Compound & Case & Functional & Remark & Result \\
\hline
(Sc_Al, V_N) defect pair at the 180° domain wall parallel to (21$\bar{3}$0) in hexagonal wurtzite AlN & kinked IDB*, kink spacing 2½ cells, migrating by kink motion, charge state +1, defect at fractional coordinates (0.333, 0.667, 0) and (0.667, 0.333, 0) of the nonpolar parent cell, one defect per 82 Å² of wall & PBEsol on r2SCAN+rVV10 geometries & not checked against measurements; uncorrected for its images' field, which can attract the wall & activation energy of the single wall step that crosses the defect, taken in the easier direction 0.189 eV; activation energy for the domain wall to step through the defect (harder direction) 0.192 eV; highest overall energy barrier for domain-wall motion past the defect in the easier direction 1.310 eV; maximum cumulative energy rise as the domain wall passes the defect, harder direction 1.315 eV \\
Sr on the Hf sublattice at the 180° domain boundary on (100) in polar orthorhombic HfO$_2$ (Pca2_1, No. 29) & no sign change of the tetragonal X$_2$⁻ mode, polar layers in register, net charge -2, defect at fractional position (0, 0, 0) of the nonpolar parent, wall area 51 Å² per defect, wall migration by the shift-inside path (O stays in its cation tetrahedron) & r2SCAN on r2SCAN+rVV10 geometries & not checked against measurements; the fixed cell favours places midway through a step; depends on the cell's width; no true barrier, as the top lies below an end in this method; uncorrected for its images' field, which can attract the wall & activation energy of the single wall step that crosses the defect, taken in the easier direction -0.009 eV; activation energy for the domain wall to step through the defect (harder direction) -0.008 eV \\
Zn-for-Al substitution at the (10$\bar{1}$0) 180° domain wall of wurtzite-structure AlN & zigzag-type IDB*, defect charge state -1, defect coverage of one per 93 Å² of wall, planar wall displacement & r2SCAN+rVV10 & not checked against measurements; uncorrected for its images' field, which can attract the wall & activation energy of the single wall step that crosses the defect, taken in the easier direction 3.018 eV; activation energy for the domain wall to step through the defect (harder direction) 3.249 eV; highest overall energy barrier for domain-wall motion past the defect in the easier direction 3.249 eV; maximum cumulative energy rise as the domain wall passes the defect, harder direction 3.258 eV \\
F in place of O at the 180° domain wall on (010) in polar orthorhombic (Pca21) Hf0.5Zr0.5O2 & with the tetragonal pattern kept and the polar layers in register, cations ordered in planes that alternate along c, charge +1, defect at (0.25, 0.75, 0.25) of the non-polar parent's cell, 3-fold O site, one defect per 53 Å² of wall, wall moving with oxygen staying in its cation tetrahedron & PBEsol on r2SCAN+rVV10 geometries & not checked against measurements; uncorrected for its images' field, which can attract the wall & activation energy of the single wall step that crosses the defect, taken in the easier direction 0.174 eV; activation energy for the domain wall to step through the defect (harder direction) 0.195 eV; highest overall energy barrier for domain-wall motion past the defect in the easier direction 0.189 eV; maximum cumulative energy rise as the domain wall passes the defect, harder direction 0.198 eV \\
Mg-for-Al substitution at the (10$\bar{1}$0) 180° domain wall of wurtzite-structure AlN & zigzag-type IDB*, defect charge state -1, defect coverage of one per 93 Å² of wall, planar wall displacement & HSE06 on r2SCAN+rVV10 geometries & not checked against measurements; uncorrected for its images' field, which can attract the wall & activation energy of the single wall step that crosses the defect, taken in the easier direction 2.981 eV; activation energy for the domain wall to step through the defect (harder direction) 3.186 eV; highest overall energy barrier for domain-wall motion past the defect in the easier direction 3.186 eV; maximum cumulative energy rise as the domain wall passes the defect, harder direction 3.215 eV \\
B-for-Al substitution at the (10$\bar{1}$0) 180° domain wall of wurtzite-structure AlN & IDB*-type zigzag wall, +2% biaxial c-plane strain, defect charge 0, wall area per defect 93 Å², migration under a flat-wall constraint & LDA on r2SCAN+rVV10 geometries & not checked against measurements & activation energy of the single wall step that crosses the defect, taken in the easier direction 2.250 eV; activation energy for the domain wall to step through the defect (harder direction) 2.260 eV; highest overall energy barrier for domain-wall motion past the defect in the easier direction 2.445 eV; maximum cumulative energy rise as the domain wall passes the defect, harder direction 2.445 eV; DW migration barrier, defect-free, same wall area 2.367 eV \\
O-for-N substitution at the (21$\bar{3}$0) 180° domain wall of wurtzite-structure GaN & IDB*-type boundary kinked every 2½ cells, advancing by displacement of its kinks, defect in the +1 charge state, 87 Å² of wall per defect & r2SCAN on r2SCAN+rVV10 geometries & not checked against measurements; uncorrected for its images' field, which can attract the wall & activation energy of the single wall step that crosses the defect, taken in the easier direction 0.967 eV; activation energy for the domain wall to step through the defect (harder direction) 0.969 eV; highest overall energy barrier for domain-wall motion past the defect in the easier direction 1.330 eV; maximum cumulative energy rise as the domain wall passes the defect, harder direction 1.363 eV \\
F on the O sublattice at the 180° domain boundary on (010) in polar orthorhombic HfO$_2$ (Pca2_1, No. 29) & tetragonal order reversed and polar layers in registry across the DW (local Pbca structure), defect charge +1, site (0.25, 0.75, 0.25) of the nonpolar reference cell, O site coordination 3, 1 defect/53 Å² of DW, DW propagation by O displacement across the cation plane & r2SCAN+rVV10 & not checked against measurements; uncorrected for its images' field, which can attract the wall & activation energy of the single wall step that crosses the defect, taken in the easier direction 0.860 eV; activation energy for the domain wall to step through the defect (harder direction) 0.923 eV; highest overall energy barrier for domain-wall motion past the defect in the easier direction 0.943 eV; maximum cumulative energy rise as the domain wall passes the defect, harder direction 0.944 eV \\
O-site vacancy at the (110)-plane 180° domain wall in Pca2₁ orthorhombic Hf$_{0.5}$Zr$_{0.5}$O$_2$ & with the tetragonal pattern reversed and the polar layers in register, cations ordered in planes that alternate along c, charge +2, defect at (0.25, 0.75, 0.25) of the non-polar parent's cell, 3-fold O site, one defect per 74 Å² of wall, wall moving with oxygen crossing the cation plane & PBEsol on r2SCAN+rVV10 geometries & not checked against measurements; depends on the cell's width; a lower path may be missing; uncorrected for its images' field, which can attract the wall & activation energy of the single wall step that crosses the defect, taken in the easier direction 0.246 eV; activation energy for the domain wall to step through the defect (harder direction) 1.059 eV; highest overall energy barrier for domain-wall motion past the defect in the easier direction 1.022 eV; maximum cumulative energy rise as the domain wall passes the defect, harder direction 1.059 eV \\
N on the O sublattice at the 180° domain boundary on (110) in polar orthorhombic HfO$_2$ (Pca2_1, No. 29) & with the tetragonal pattern reversed and the polar layers in register, charge -1, defect at (0.25, 0.75, 0.25) of the non-polar parent's cell, 3-fold O site, one defect per 73 Å² of wall, wall moving with oxygen crossing the cation plane & LDA on r2SCAN+rVV10 geometries & not checked against measurements; depends on the cell's width; uncorrected for its images' field, which can attract the wall & activation energy of the single wall step that crosses the defect, taken in the easier direction 0.242 eV; activation energy for the domain wall to step through the defect (harder direction) 0.304 eV; highest overall energy barrier for domain-wall motion past the defect in the easier direction 0.332 eV; maximum cumulative energy rise as the domain wall passes the defect, harder direction 0.332 eV \\
Li-for-Zn substitution at the (10$\bar{1}$0) 180° domain wall of wurtzite-structure ZnO & zigzag-type IDB*, defect charge state -1, defect coverage of one per 101 Å² of wall, planar wall displacement & PBEsol on r2SCAN+rVV10 geometries & not checked against measurements; uncorrected for its images' field, which can attract the wall & activation energy of the single wall step that crosses the defect, taken in the easier direction 1.368 eV; activation energy for the domain wall to step through the defect (harder direction) 1.481 eV; highest overall energy barrier for domain-wall motion past the defect in the easier direction 1.520 eV; maximum cumulative energy rise as the domain wall passes the defect, harder direction 1.525 eV \\
O-for-N substitution at the (21$\bar{3}$0) 180° domain wall of wurtzite-structure AlN & IDB*-type boundary kinked every 2½ cells, advancing by displacement of its kinks, defect in the +1 charge state, 82 Å² of wall per defect & PBEsol on r2SCAN+rVV10 geometries & not checked against measurements; uncorrected for its images' field, which can attract the wall & activation energy of the single wall step that crosses the defect, taken in the easier direction 0.781 eV; activation energy for the domain wall to step through the defect (harder direction) 0.783 eV; highest overall energy barrier for domain-wall motion past the defect in the easier direction 1.076 eV; maximum cumulative energy rise as the domain wall passes the defect, harder direction 1.136 eV \\